Simulation summary

We ran MACE-MPA-0 (machine-learned potential) on InGa2AlP4 [R3m] and found that its formation energy is -0.40 eV per atom.
We ran r²SCAN on GeTiO4 [P63mc] and found that its formation energy is -2.49 eV per atom.
We ran SCAN on WZrS4 [P-6m2] (remark: doubtful: it includes the strain energy of another functional's geometry) and found that its formation energy is -1.10 eV per atom.
When InGa4N5 [R3m] is calculated with PBEsol (remark: doubtful: it includes the strain energy of another functional's geometry), the formation energy is -0.44 eV per atom.
We ran revTPSS on CaRuO3 [I4/mcm] (remark: doubtful: it includes the strain energy of another functional's geometry) and found that its formation energy is -1.74 eV per atom.
When Hf5C2N3 [R-3m] is calculated with r²SCAN, the formation energy is -1.73 eV per atom.
When BaPtSn [P-6m2] is calculated with RPBE (remark: doubtful: it includes the strain energy of another functional's geometry), the formation energy is -0.69 eV per atom.
When B2NP [R3m] is calculated with SevenNet-0 (machine-learned potential), the formation energy is -0.33 eV per atom.
When In3Al2As2Sb3 [Imm2] is calculated with PET-OMAD-S (machine-learned potential), the formation energy is -0.15 eV per atom.
We ran RPBE on Ta3WC4 [C2/c] (remark: doubtful: it includes the strain energy of another functional's geometry) and found that its formation energy is -0.42 eV per atom.
We ran r²SCAN on WMo3S8 [P-6m2] (remark: doubtful: it includes the strain energy of another functional's geometry) and found that its formation energy is -0.95 eV per atom.
When K2PbClF6 [Fm-3m] is calculated with PBEsol, the formation energy is -1.89 eV per atom.